PBEsol gives bulk Si + 3 H (config. 379716) an energy from the start of -0.49 eV.